Relaxed structures from a DFT study of interstitial C near the interface of Al2O3 on 4H-SiC(0001)

They can include metastable forms and reference structures, such as a clean host or a free molecule. Learned potentials proposed many of the starting structures, and made any amorphous part.

A periodic cell (Al50C76H4O81Si75, charge +1, net moment 1 μB), relaxed in r2SCAN:
286
Lattice="11.0974 0 0 -0.4268 11.0892 0 0.2194 0.2714 24.2736" pbc="T T T"
C 8.166 0.773 0.11
C 10.303 3.053 0.23
C 7.291 3.717 0.218
C 4.265 4.409 0.183
C 6.462 6.629 0.232
C 0.415 8.176 0.198
C 5.569 9.605 0.174
C 0.032 0.069 0.268
C 5.156 1.49 0.311
C 3.413 7.479 0.257
C 8.651 8.883 0.274
C 2.562 10.446 0.283
C 2.195 2.308 0.367
C 1.273 5.2 0.379
C 9.439 5.949 0.428
Si 6.47 0.241 0.798
Si 8.586 2.495 0.796
Si 5.588 3.242 0.85
Si 4.721 6.16 0.769
Si 6.87 8.374 0.798
Si 0.44 1.814 0.878
Si 7.71 5.422 0.907
Si 1.684 6.986 0.856
Si 3.906 9.177 0.889
Si 0.846 9.87 0.869
Si 8.981 10.656 0.856
Si 3.472 1.045 0.978
Si 2.62 4.025 1.004
Si 9.893 7.67 0.992
Si 10.685 4.713 1.06
C 6.457 0.276 2.72
C 8.584 2.499 2.729
C 4.719 6.202 2.708
C 6.89 8.416 2.717
C 3.458 1.035 2.822
C 0.477 1.781 2.775
C 5.588 3.245 2.754
C 2.603 4.001 2.849
C 7.717 5.448 2.793
C 1.736 6.944 2.767
C 9.867 7.682 2.845
C 3.874 9.18 2.765
C 0.893 9.905 2.765
C 9.007 10.647 2.755
C 10.702 4.719 2.889
Si 1.741 0.536 3.413
Si 9.855 1.282 3.396
Si 6.879 2.006 3.369
Si 3.899 2.767 3.436
Si 8.981 4.213 3.439
Si 6.004 4.974 3.392
Si 3.032 5.738 3.416
Si 8.146 7.182 3.412
Si 5.172 7.925 3.357
Si 2.17 8.67 3.401
Si 10.282 9.419 3.417
Si 7.302 10.141 3.378
Si 4.332 10.888 3.405
Si 0.896 3.489 3.462
Si 0.047 6.457 3.463
C 1.75 0.539 5.305
C 9.861 1.286 5.3
C 6.875 2.014 5.281
C 3.893 2.762 5.318
C 0.903 3.494 5.339
C 8.998 4.228 5.327
C 6.012 4.979 5.293
C 3.035 5.728 5.312
C 0.049 6.456 5.342
C 8.152 7.193 5.307
C 5.172 7.93 5.269
C 2.18 8.672 5.299
C 10.288 9.422 5.306
C 7.302 10.146 5.283
C 4.321 10.889 5.296
Si 6.454 0.29 5.917
Si 3.463 1.032 5.921
Si 0.472 1.768 5.939
Si 8.572 2.507 5.936
Si 5.605 3.253 5.924
Si 2.613 3.998 5.939
Si 7.721 5.47 5.933
Si 4.745 6.214 5.926
Si 1.756 6.952 5.947
Si 9.86 7.696 5.936
Si 6.873 8.425 5.922
Si 3.896 9.16 5.913
Si 0.9 9.901 5.926
Si 9.005 10.649 5.922
Si 10.712 4.727 5.953
C 6.449 0.292 7.81
C 3.465 1.034 7.806
C 0.481 1.771 7.828
C 8.571 2.513 7.833
C 5.608 3.259 7.815
C 2.616 3.999 7.826
C 10.717 4.73 7.84
C 7.734 5.48 7.819
C 4.752 6.216 7.818
C 1.758 6.948 7.837
C 9.867 7.703 7.821
C 6.877 8.43 7.816
C 3.898 9.162 7.808
C 0.907 9.896 7.814
C 9.008 10.653 7.812
Si 5.174 1.532 8.432
Si 2.197 2.272 8.441
Si 10.284 2.998 8.45
Si 4.329 4.49 8.445
Si 2.617 10.395 8.425
Si 10.724 11.126 8.433
Si 8.146 0.782 8.453
Si 7.304 3.772 8.468
Si 1.332 5.222 8.466
Si 9.439 5.984 8.458
Si 6.461 6.705 8.466
Si 3.469 7.44 8.453
Si 0.476 8.175 8.465
Si 8.581 8.93 8.455
Si 5.603 9.657 8.458
C 5.167 1.54 10.32
C 10.275 2.987 10.345
C 4.329 4.489 10.34
C 9.46 6.008 10.333
C 8.585 8.945 10.342
C 2.624 10.393 10.314
C 10.737 11.116 10.325
C 8.133 0.779 10.362
C 2.212 2.278 10.36
C 7.304 3.795 10.387
C 1.335 5.212 10.374
C 6.471 6.706 10.361
C 3.464 7.434 10.352
C 0.491 8.174 10.389
C 5.6 9.657 10.366
Si 3.476 1.016 10.92
Si 0.49 1.762 10.88
Si 8.543 2.511 10.912
Si 3.901 9.147 10.947
Si 0.935 9.897 10.925
Si 6.415 0.297 10.98
Si 5.595 3.262 10.959
Si 2.634 4.013 10.958
Si 10.699 4.738 10.954
Si 7.788 5.537 11.045
Si 4.768 6.215 10.956
Si 1.766 6.925 10.981
Si 9.861 7.731 10.994
Si 6.883 8.427 11.008
Si 9.014 10.658 10.95
H 0.602 1.659 12.366
H 4.722 6.189 12.45
O 10.593 4.698 12.537
O 6.196 0.382 12.621
O 3.46 0.918 12.626
O 8.387 2.493 12.564
O 5.518 3.161 12.625
O 2.771 4.07 12.637
O 6.933 8.313 12.612
O 3.835 9.215 12.595
O 1.021 9.863 12.622
O 9.149 10.752 12.597
O 8.029 5.694 12.684
O 1.847 6.908 12.655
O 9.766 7.942 12.653
Al 4.345 10.74 13.472
Al 9.3 4.143 13.613
Al 8.139 7.464 13.566
Al 6.881 2.349 13.737
Al 3.873 2.936 13.7
Al 1.87 0.31 13.822
Al 9.651 1.044 13.801
Al 2 8.482 13.754
Al 10.205 9.462 13.806
Al 2.586 5.517 13.909
O 10.344 2.651 14.035
O 10.775 11.217 14.354
O 2.196 2.002 14.504
O 2.749 10.216 14.517
O 8.025 1.013 14.617
O 5.095 1.921 14.629
O 7.711 3.764 14.599
O 2.943 7.172 14.738
O 8.705 8.985 14.685
O 3.938 4.475 14.76
O 0.421 8.624 14.787
Al 0.737 2.958 14.882
O 1.276 4.677 14.909
O 9.754 5.235 15.025
O 5.209 10.425 15.134
O 7.593 6.845 15.206
Al 7.915 5.159 15.701
Al 6.747 11.155 15.79
Al 0.124 5.531 15.963
Al 3.791 9.681 16.027
Al 8.1 8.336 16.24
Al 4.812 1.418 16.272
Al 4.473 4.477 16.432
O 11.001 2.656 16.486
Al 2.858 7.219 16.497
O 1.085 6.841 16.624
Al 0.332 8.464 16.653
O 2.197 9.042 16.731
O 6.259 4.456 16.756
O 6.479 1.426 16.878
O 4.434 8.093 16.904
O 7.365 9.973 16.933
O 3.487 11.169 16.98
O 4.144 2.838 17.142
O 9.651 8.047 17.136
O 0.043 10.659 17.143
O 8.877 5.125 17.266
O 3.295 5.585 17.296
Al 0.284 1.411 17.612
Al 6.834 3.019 17.702
Al 10.001 3.73 17.705
O 0.326 4.807 17.703
O 7.204 7.437 17.723
Al 1.889 10.544 17.771
O 9.724 0.514 18.031
O 1.961 1.245 18.145
O 8.518 2.825 18.212
Al 8.652 6.541 18.308
Al 5.569 7.791 18.259
C 10.207 10.588 18.256
Al 1.9 5.227 18.428
Al 3.372 2.205 18.591
O 0.623 8.647 18.585
Al 7.11 10.28 18.718
O 5.52 9.497 18.931
O 10.784 2.503 19.065
Al 10.002 8.857 19.125
O 2.409 3.597 19.221
O 2.551 10.076 19.316
Al 9.032 1.571 19.394
O 6.097 3.459 19.355
O 7.347 0.829 19.531
O 4.59 1.165 19.472
O 5.31 6.46 19.545
O 9.811 7.125 19.502
O 8.227 9.3 19.636
O 8.089 5.498 19.715
Al 4.213 10.416 19.691
O 1.767 6.412 19.761
Al 1.827 8.362 19.822
Al 6.436 5.123 19.944
Al 1.055 2.85 20.124
Al 5.909 2.023 20.446
O 3.485 8.247 20.508
Al 9.37 6.198 20.95
O 1.55 1.338 20.984
O 10.24 9.603 21.012
O 9.634 1.128 21.084
Al 4.392 6.927 21.093
O 0.624 4.151 21.182
Al 8.503 9.145 21.441
Al 10.749 11.309 21.445
Al 1.479 5.787 21.466
O 1.395 8.954 21.519
O 4.486 10.377 21.461
O 4.428 2.554 21.595
O 3.411 5.489 21.641
O 8.26 7.354 21.728
O 7.224 2.317 21.763
O 6.422 5.13 21.789
O 10.979 6.768 21.775
O 5.731 7.899 21.859
O 9.214 4.625 22.006
O 7.273 10.363 21.951
Al 3.006 1.43 22.111
Al 3.014 9.339 22.058
Al 8.289 0.931 22.364
Al 7.617 3.932 22.53
Al -0.025 8.461 22.523
Al 5.75 9.618 22.482
Al 3.941 4.065 22.623
Al 6.852 6.772 22.583
Al 10.813 4.182 22.752
O 2.689 10.944 23.026
O 0.298 0.394 23.109
O 3.517 8.006 23.087
O 9.338 9.113 23.136
O 2.604 2.798 23.163
O 1.223 5.201 23.227
H 5.356 1.759 23.49
H 9.713 6.271 23.614

A periodic cell (Al50C76H4O81Si75, charge +2), relaxed in r2SCAN:
286
Lattice="11.0974 0 0 -0.4268 11.0892 0 0.2194 0.2714 24.2736" pbc="T T T"
C 8.159 0.778 0.138
C 10.314 3.052 0.247
C 7.298 3.721 0.231
C 4.256 4.417 0.202
C 6.478 6.635 0.234
C 8.693 8.895 0.237
C 5.585 9.611 0.185
C 0.06 0.08 0.298
C 5.158 1.494 0.326
C 3.424 7.485 0.272
C 0.443 8.171 0.254
C 2.575 10.451 0.304
C 2.183 2.313 0.424
C 1.279 5.206 0.394
C 9.449 5.954 0.438
Si 6.469 0.245 0.827
Si 8.594 2.501 0.816
Si 4.731 6.168 0.781
Si 6.892 8.38 0.79
Si 9 10.663 0.85
Si 0.439 1.819 0.934
Si 5.589 3.247 0.86
Si 7.72 5.428 0.921
Si 1.709 6.981 0.896
Si 3.919 9.181 0.905
Si 0.864 9.877 0.907
Si 3.478 1.05 1.002
Si 2.62 4.031 1.045
Si 9.905 7.672 1.009
Si 10.693 4.716 1.072
C 6.462 0.279 2.738
C 8.592 2.502 2.741
C 4.73 6.208 2.717
C 6.909 8.422 2.713
C 3.464 1.041 2.842
C 0.481 1.786 2.813
C 5.593 3.25 2.762
C 7.726 5.452 2.802
C 1.75 6.946 2.794
C 3.885 9.184 2.779
C 0.907 9.908 2.792
C 9.021 10.649 2.752
C 2.61 4.009 2.879
C 10.712 4.723 2.899
C 9.874 7.688 2.855
Si 1.749 0.54 3.441
Si 9.86 1.283 3.414
Si 6.885 2.011 3.381
Si 8.99 4.217 3.45
Si 6.012 4.978 3.402
Si 3.045 5.744 3.441
Si 8.155 7.186 3.422
Si 5.185 7.931 3.366
Si 2.183 8.674 3.426
Si 10.294 9.423 3.433
Si 7.314 10.145 3.384
Si 4.337 10.891 3.425
Si 3.907 2.771 3.455
Si 0.901 3.495 3.489
Si 0.056 6.46 3.479
C 1.759 0.541 5.327
C 9.867 1.284 5.311
C 6.881 2.016 5.288
C 3.901 2.763 5.334
C 9.006 4.23 5.334
C 6.02 4.983 5.3
C 3.045 5.731 5.331
C 8.16 7.197 5.314
C 5.179 7.936 5.279
C 2.189 8.674 5.319
C 10.3 9.424 5.32
C 7.312 10.147 5.287
C 4.325 10.892 5.31
C 0.91 3.496 5.359
C 0.058 6.458 5.353
Si 6.46 0.29 5.923
Si 3.471 1.034 5.941
Si 8.581 2.507 5.939
Si 5.613 3.256 5.932
Si 7.73 5.474 5.936
Si 4.754 6.219 5.937
Si 9.869 7.697 5.946
Si 6.88 8.428 5.93
Si 3.901 9.166 5.935
Si 9.013 10.648 5.934
Si 0.479 1.769 5.955
Si 2.621 3.999 5.955
Si 10.719 4.729 5.964
Si 1.764 6.954 5.965
Si 0.911 9.904 5.95
C 6.451 0.288 7.811
C 3.472 1.039 7.825
C 0.487 1.769 7.841
C 8.582 2.509 7.828
C 5.619 3.263 7.82
C 2.624 3.997 7.84
C 10.724 4.729 7.848
C 7.745 5.482 7.819
C 4.758 6.219 7.829
C 9.876 7.702 7.829
C 6.878 8.428 7.823
C 3.898 9.17 7.834
C 0.918 9.9 7.839
C 9.015 10.648 7.821
C 1.764 6.949 7.853
Si 8.146 0.778 8.442
Si 5.184 1.534 8.437
Si 4.336 4.492 8.449
Si 2.201 2.271 8.46
Si 10.291 2.994 8.455
Si 7.324 3.771 8.454
Si 1.339 5.22 8.473
Si 9.449 5.982 8.46
Si 6.468 6.7 8.468
Si 3.475 7.445 8.466
Si 0.483 8.181 8.481
Si 8.584 8.921 8.453
Si 5.606 9.655 8.472
Si 2.621 10.411 8.468
Si 10.73 11.127 8.452
C 8.124 0.768 10.336
C 5.186 1.55 10.316
C 10.278 2.982 10.346
C 4.339 4.485 10.348
C 9.471 5.999 10.338
C 8.579 8.924 10.335
C 10.732 11.117 10.345
C 2.207 2.28 10.375
C 7.338 3.791 10.366
C 1.342 5.207 10.382
C 6.478 6.689 10.364
C 3.469 7.44 10.367
C 0.496 8.18 10.401
C 5.597 9.648 10.389
C 2.627 10.431 10.382
Si 0.486 1.762 10.917
Si 8.553 2.487 10.892
Si 5.642 3.268 10.909
Si 8.997 10.643 10.903
Si 6.413 0.292 10.99
Si 3.498 1.076 10.985
Si 2.637 4.002 10.953
Si 10.707 4.726 10.957
Si 7.802 5.521 11.032
Si 4.772 6.213 10.96
Si 1.766 6.921 10.973
Si 9.865 7.72 10.986
Si 6.881 8.408 11.014
Si 3.889 9.161 10.962
Si 0.927 9.912 10.988
H 0.547 1.696 12.397
O 8.38 2.402 12.547
O 10.617 4.678 12.546
H 4.725 6.181 12.456
O 9.043 10.702 12.548
O 6.181 0.359 12.628
O 5.656 3.22 12.59
O 2.797 4.024 12.649
O 1.871 6.883 12.646
O 6.908 8.242 12.616
O 3.757 9.241 12.629
O 3.626 1.187 12.682
O 8.046 5.632 12.688
O 9.737 7.893 12.653
O 0.957 9.803 12.665
Al 4.12 2.998 13.532
Al 4.255 10.844 13.486
Al 9.276 4.187 13.598
Al 8.093 7.382 13.581
Al 2.138 8.49 13.638
Al 9.511 1.048 13.717
Al 10.032 9.431 13.704
Al 6.909 2.338 13.752
Al 2.593 5.489 13.901
O 10.248 2.639 14.032
O 10.379 11.103 14.449
O 7.953 1.01 14.62
O 7.719 3.755 14.599
O 2.763 10.142 14.612
O 5.141 1.99 14.656
O 3.964 4.439 14.734
O 2.94 7.132 14.729
O 8.636 8.874 14.659
Al 1.012 10.776 14.676
Al 0.621 2.983 14.822
O 0.498 8.86 14.777
O 1.286 4.637 14.912
O 9.77 5.218 15.036
O 1.781 1.606 15.087
O 5.161 10.506 15.152
O 7.596 6.773 15.255
Al 7.94 5.099 15.746
Al 6.713 11.147 15.799
Al 0.125 5.494 16.005
Al 3.86 9.613 16.081
Al 8.098 8.307 16.25
Al 4.814 1.354 16.259
Al 4.476 4.426 16.417
O 11.01 2.645 16.521
Al 2.874 7.17 16.487
O 0.999 6.898 16.577
Al 0.413 8.601 16.613
O 0.674 10.677 16.583
Al 1.069 1.368 16.726
O 6.257 4.414 16.794
O 4.564 8.003 16.832
O 6.462 1.386 16.919
O 2.349 8.883 16.883
O 7.286 9.912 16.917
O 4.132 2.788 17.143
O 9.714 8.436 17.144
O 3.533 11.108 17.058
O 9.665 0.508 17.213
O 8.946 5.087 17.294
O 3.273 5.547 17.279
Al 6.785 2.967 17.746
O 0.364 4.767 17.723
Al 10.062 3.602 17.77
O 7.273 7.387 17.753
Al 1.956 10.454 17.866
C 9.719 10.857 17.921
O 1.976 1.227 18.221
O 8.463 2.826 18.238
Al 5.605 7.755 18.247
Al 8.597 6.394 18.397
Al 1.915 5.209 18.457
Al 3.394 2.196 18.632
O 0.607 8.98 18.603
Al 7.088 10.23 18.709
Al 9.956 8.861 19.009
O 5.51 9.458 18.954
O 10.595 2.543 19.232
O 2.41 3.587 19.231
O 6.041 3.481 19.413
O 9.84 7.106 19.427
O 2.614 10.111 19.433
O 7.582 0.726 19.464
O 4.649 1.199 19.531
Al 8.962 1.821 19.647
O 5.312 6.474 19.569
O 8.233 9.224 19.55
O 1.721 6.469 19.724
Al 4.276 10.454 19.74
O 8.087 5.448 19.794
Al 1.792 8.426 19.863
Al 6.411 5.137 19.996
Al 1.002 2.835 20.071
Al 5.71 2.19 20.616
O 3.42 8.222 20.582
O 10.188 9.819 20.803
O 1.492 1.358 20.983
Al 9.415 6.224 20.964
Al 4.386 6.945 21.139
O 0.663 4.161 21.176
O 9.601 1.26 21.279
Al 1.486 5.799 21.448
Al 8.561 9.192 21.387
Al 11.133 0.293 21.507
O 4.519 10.361 21.493
O 3.388 5.501 21.632
O 1.336 9.029 21.557
O 7.173 2.338 21.745
O 4.292 2.601 21.662
O 8.291 7.396 21.704
O 6.438 5.152 21.821
O 11.001 6.809 21.758
O 5.741 7.899 21.872
O 7.297 10.352 21.945
O 9.248 4.64 22.021
Al 3.006 9.355 22.074
Al 2.836 1.44 22.2
Al 8.227 0.93 22.428
Al 5.774 9.609 22.502
Al 7.641 3.963 22.554
Al 6.89 6.8 22.587
Al 0.047 8.416 22.634
Al 3.831 4.102 22.683
Al 10.856 4.15 22.756
O 2.717 10.956 23.047
O 0.458 0.455 23.143
O 3.504 8.006 23.102
O 9.442 9.163 23.075
O 2.501 2.838 23.216
O 1.225 5.236 23.23
H 5.339 1.747 23.507
H 9.72 6.263 23.624

A periodic cell (Al50C76H4O81Si75, net moment 2 μB), relaxed in r2SCAN:
286
Lattice="11.0974 0 0 -0.4268 11.0892 0 0.2194 0.2714 24.2736" pbc="T T T"
C 8.157 0.79 0.141
C 10.313 3.072 0.235
C 7.301 3.745 0.238
C 4.265 4.428 0.186
C 6.474 6.65 0.238
C 0.424 8.2 0.201
C 5.574 9.623 0.188
C 0.04 0.086 0.28
C 5.162 1.509 0.324
C 3.418 7.505 0.28
C 8.66 8.903 0.271
C 2.57 10.47 0.281
C 2.192 2.328 0.385
C 1.28 5.229 0.386
C 9.448 5.971 0.435
Si 6.468 0.257 0.819
Si 8.592 2.515 0.805
Si 4.727 6.181 0.772
Si 6.878 8.394 0.803
Si 0.442 1.829 0.892
Si 5.594 3.263 0.853
Si 7.72 5.446 0.917
Si 1.69 7.011 0.867
Si 3.909 9.201 0.901
Si 0.856 9.889 0.876
Si 8.986 10.673 0.858
Si 3.476 1.064 0.982
Si 2.623 4.046 1.012
Si 9.904 7.692 0.99
Si 10.693 4.734 1.062
C 6.459 0.289 2.736
C 8.592 2.514 2.736
C 4.727 6.218 2.713
C 6.897 8.432 2.723
C 3.463 1.051 2.828
C 0.481 1.794 2.786
C 5.593 3.261 2.759
C 7.726 5.466 2.801
C 1.742 6.961 2.777
C 9.875 7.698 2.846
C 3.881 9.197 2.778
C 0.904 9.919 2.773
C 9.015 10.66 2.759
C 2.609 4.016 2.856
C 10.71 4.733 2.891
Si 1.748 0.549 3.421
Si 9.861 1.294 3.401
Si 6.884 2.021 3.373
Si 3.905 2.781 3.441
Si 8.989 4.227 3.441
Si 6.011 4.989 3.395
Si 3.039 5.753 3.42
Si 8.155 7.198 3.414
Si 5.177 7.941 3.363
Si 2.178 8.685 3.412
Si 10.293 9.433 3.421
Si 7.309 10.155 3.383
Si 4.335 10.903 3.417
Si 0.902 3.502 3.467
Si 0.054 6.472 3.466
C 1.758 0.547 5.311
C 9.868 1.293 5.302
C 6.881 2.023 5.282
C 3.9 2.77 5.323
C 0.91 3.502 5.342
C 9.006 4.238 5.327
C 6.019 4.99 5.294
C 3.042 5.736 5.315
C 0.057 6.464 5.342
C 8.158 7.204 5.307
C 5.176 7.942 5.275
C 2.187 8.681 5.307
C 10.298 9.431 5.31
C 7.31 10.155 5.285
C 4.325 10.899 5.304
Si 6.46 0.298 5.918
Si 3.469 1.04 5.931
Si 0.48 1.775 5.943
Si 8.58 2.515 5.934
Si 5.612 3.263 5.925
Si 2.62 4.005 5.944
Si 7.728 5.48 5.931
Si 4.751 6.223 5.93
Si 9.868 7.704 5.936
Si 6.879 8.434 5.924
Si 3.898 9.172 5.926
Si 0.91 9.911 5.937
Si 9.013 10.656 5.925
Si 10.72 4.735 5.952
Si 1.764 6.959 5.951
C 6.454 0.293 7.804
C 3.472 1.041 7.814
C 0.489 1.772 7.827
C 8.58 2.515 7.822
C 5.619 3.266 7.813
C 2.624 3.999 7.829
C 10.725 4.732 7.834
C 7.743 5.484 7.813
C 4.756 6.221 7.82
C 1.766 6.948 7.836
C 9.874 7.704 7.815
C 6.879 8.432 7.813
C 3.898 9.172 7.823
C 0.917 9.902 7.823
C 9.016 10.655 7.811
Si 8.15 0.785 8.444
Si 5.185 1.537 8.431
Si 10.292 2.997 8.445
Si 4.336 4.493 8.448
Si 8.586 8.928 8.447
Si 10.732 11.129 8.444
Si 2.201 2.272 8.454
Si 7.321 3.774 8.46
Si 1.339 5.221 8.466
Si 9.448 5.983 8.452
Si 6.468 6.706 8.463
Si 3.474 7.446 8.46
Si 0.484 8.177 8.463
Si 5.607 9.659 8.463
Si 2.62 10.41 8.458
C 8.133 0.776 10.339
C 5.188 1.548 10.303
C 10.282 2.982 10.326
C 4.339 4.484 10.344
C 9.469 5.997 10.323
C 8.585 8.933 10.325
C 10.74 11.113 10.329
C 2.211 2.275 10.365
C 7.333 3.792 10.374
C 1.341 5.202 10.37
C 6.477 6.698 10.351
C 3.468 7.437 10.356
C 0.497 8.166 10.364
C 5.601 9.652 10.369
C 2.625 10.42 10.364
Si 0.487 1.758 10.911
Si 8.563 2.497 10.902
Si 5.634 3.263 10.929
Si 10.703 4.723 10.948
Si 9.01 10.65 10.918
Si 6.421 0.294 10.979
Si 3.502 1.061 10.968
Si 2.636 3.998 10.955
Si 7.799 5.533 11.039
Si 4.774 6.215 10.956
Si 1.765 6.915 10.973
Si 9.87 7.718 10.97
Si 6.887 8.418 11.006
Si 3.894 9.158 10.955
Si 0.924 9.887 10.969
H 0.524 1.706 12.386
H 4.739 6.188 12.448
O 10.602 4.659 12.53
O 6.206 0.357 12.613
O 8.431 2.437 12.561
O 5.623 3.189 12.602
O 2.787 4.007 12.637
O 1.853 6.864 12.639
O 9.762 7.888 12.624
O 6.926 8.276 12.605
O 3.789 9.235 12.606
O 0.925 9.718 12.624
O 9.09 10.724 12.553
O 3.647 1.145 12.65
O 8.024 5.68 12.674
Al 4.288 10.806 13.475
Al 4.043 2.901 13.565
Al 9.344 4.119 13.642
Al 8.124 7.416 13.57
Al 2.053 8.465 13.682
Al 10.176 9.408 13.717
Al 9.582 1.03 13.759
Al 6.921 2.337 13.757
Al 2.566 5.423 13.929
O 10.323 2.619 14.111
O 10.495 11.102 14.435
O 7.987 1.01 14.616
O 5.16 1.94 14.649
O 7.74 3.756 14.593
O 8.713 8.885 14.632
O 2.774 10.125 14.582
O 3.941 4.384 14.732
O 2.932 7.076 14.725
O 0.505 8.713 14.763
Al 1.15 11.027 14.766
O 2.002 1.681 14.89
Al 0.699 2.844 15.008
O 1.268 4.571 14.955
O 9.766 5.244 15.019
O 5.211 10.431 15.095
O 7.601 6.808 15.232
Al 7.935 5.131 15.718
Al 6.727 11.135 15.782
Al 0.121 5.498 15.986
Al 3.909 9.577 16.044
Al 8.145 8.344 16.235
Al 4.798 1.371 16.267
Al 4.455 4.414 16.413
Al 2.904 7.147 16.487
O 0.762 10.636 16.52
O 10.938 2.448 16.613
O 1.036 6.857 16.633
Al 0.436 8.585 16.602
O 6.233 4.419 16.75
O 4.604 7.985 16.824
O 2.391 8.853 16.839
O 6.458 1.374 16.914
O 7.323 9.92 16.889
O 3.587 11.076 17.012
O 9.741 8.366 17.124
O 4.13 2.785 17.155
Al 0.481 0.988 17.313
O 8.92 5.082 17.272
O 3.276 5.525 17.276
Al 6.734 2.988 17.731
O 0.328 4.709 17.652
O 7.312 7.402 17.735
Al 10.002 3.587 17.779
Al 2.038 10.439 17.804
O 8.39 2.854 18.249
Al 5.675 7.819 18.238
O 1.959 1.131 18.261
Al 1.86 5.208 18.4
Al 8.621 6.406 18.373
C 9.898 11.035 18.373
O 9.103 0.405 18.454
Al 3.306 2.191 18.604
O 0.629 8.951 18.581
Al 7.174 10.395 18.719
O 5.589 9.525 18.92
Al 9.951 8.88 18.953
O 2.335 3.583 19.195
O 10.528 2.652 19.289
O 2.711 10.01 19.344
O 6.02 3.498 19.392
O 9.84 7.127 19.419
O 4.517 1.216 19.516
O 5.37 6.492 19.543
Al 8.874 1.772 19.609
O 8.226 9.263 19.606
O 7.139 0.916 19.731
O 1.711 6.445 19.695
Al 4.328 10.504 19.686
O 8.113 5.451 19.781
Al 1.828 8.412 19.821
Al 6.438 5.125 19.976
Al 0.957 2.864 20.099
Al 5.849 2.058 20.498
O 3.421 8.152 20.597
Al 9.427 6.242 20.948
O 1.483 1.382 21.002
O 10.22 9.678 20.997
Al 4.434 6.905 21.087
O 9.56 1.18 21.225
O 0.668 4.194 21.197
Al 1.501 5.825 21.435
Al 8.517 9.174 21.407
Al 11.12 0.276 21.463
O 1.385 9.054 21.507
O 4.51 10.347 21.456
O 4.395 2.562 21.644
O 3.419 5.482 21.616
O 11.011 6.838 21.744
O 8.285 7.379 21.706
O 7.211 2.394 21.821
O 6.435 5.169 21.814
O 5.738 7.898 21.877
O 9.249 4.679 22.036
Al 3.03 9.339 22.038
O 7.274 10.356 21.975
Al 2.935 1.449 22.121
Al 8.217 0.947 22.419
Al -0.013 8.534 22.51
Al 5.753 9.611 22.495
Al 7.646 3.986 22.556
Al 3.911 4.072 22.635
Al 6.888 6.802 22.587
Al 10.851 4.201 22.753
O 2.725 10.967 23.028
O 0.369 0.388 23.123
O 3.519 8.042 23.123
O 9.348 9.135 23.132
O 2.561 2.825 23.18
O 1.229 5.258 23.23
H 5.353 1.771 23.504
H 9.722 6.291 23.621
